Computed values

CoSi (space group P213), H trapped at a vacancy of Si | RPBE on rescaled r2SCAN geometries (remark: not checked against measurements) | log10 of the vacancies per host atom needed to trap half of the H (100 °C) -17.4 | log10 of the vacancies per host atom needed to trap half of the H (400 °C) -9.8 | log10 of the vacancies per host atom needed to trap half of the H (800 °C) -6.3